First-principles data

Calculations on the gas-phase reaction AlMe2Br → AlMe2 + Br with a collision-limit estimate on ωB97M(2)//PBE0-D3(BJ) (remark: not checked against measurements) yield an upper-limit estimate of log10(k_∞ / s⁻¹) at T = 200 °C of -32.9, an upper-limit estimate of log10(k_∞ / s⁻¹) at T = 300 °C of -24.3 and an upper-limit estimate of log10(k_∞ / s⁻¹) at T = 400 °C of -18.3.

With a collision-limit estimate on CCSD(T)//PBE0-D3(BJ), we obtain for the gas-phase reaction CF2Cl2 → CFCl2 + F (remark: not checked against measurements) an upper-limit estimate of log10(k_∞ / s⁻¹) at T = 200 °C of -34.3, an upper-limit estimate of log10(k_∞ / s⁻¹) at T = 300 °C of -25.2 and an upper-limit estimate of log10(k_∞ / s⁻¹) at T = 400 °C of -18.8.

Calculations on the gas-phase reaction ZrF4(C2H4) → ZrF4 + C2H4 with a collision-limit estimate on PBE0-D3(BJ) (remark: not checked against measurements; at the collision or kT/h limit) yield an upper-limit estimate of log10(k_∞ / s⁻¹) at T = 200 °C of 13.0.

Calculations on the gas-phase reaction Si(tBu)Cl3 → SiCl3 + tBu with a collision-limit estimate on r2SCAN-D4//PBE0-D3(BJ) (remark: not checked against measurements) yield an upper-limit estimate of log10(k_∞ / s⁻¹) at T = 200 °C of -14.0, an upper-limit estimate of log10(k_∞ / s⁻¹) at T = 300 °C of -8.0 and an upper-limit estimate of log10(k_∞ / s⁻¹) at T = 400 °C of -3.8.

With a collision-limit estimate on ωB97M(2)//PBE0-D3(BJ), we obtain for the gas-phase reaction SbMe2(NHtBu) → SbMe2 + NHtBu (remark: not checked against measurements) an upper-limit estimate of log10(k_∞ / s⁻¹) at T = 200 °C of -9.0, an upper-limit estimate of log10(k_∞ / s⁻¹) at T = 300 °C of -4.0 and an upper-limit estimate of log10(k_∞ / s⁻¹) at T = 400 °C of -0.5.

With a collision-limit estimate on ωB97M-V//PBE0-D3(BJ), we obtain for the gas-phase reaction Ta(iPr)Cl4 → TaCl4 + iPr (remark: not checked against measurements) an upper-limit estimate of log10(k_∞ / s⁻¹) at T = 200 °C of -1.4, an upper-limit estimate of log10(k_∞ / s⁻¹) at T = 300 °C of 2.2 and an upper-limit estimate of log10(k_∞ / s⁻¹) at T = 400 °C of 4.8.

Calculations on the gas-phase reaction NbCl5(NMe3) → NbCl5 + NMe3 with a collision-limit estimate on ωB97M-V//PBE0-D3(BJ) (remark: not checked against measurements) yield an upper-limit estimate of log10(k_∞ / s⁻¹) at T = 200 °C of 9.1, an upper-limit estimate of log10(k_∞ / s⁻¹) at T = 300 °C of 10.8 and an upper-limit estimate of log10(k_∞ / s⁻¹) at T = 400 °C of 12.0.

Calculations on the gas-phase reaction [BH2(NEtMe)]2 → 2 BH2(NEtMe) with a collision-limit estimate on PBE0-D3(BJ) (remark: not checked against measurements) yield an upper-limit estimate of log10(k_∞ / s⁻¹) at T = 200 °C of 11.5.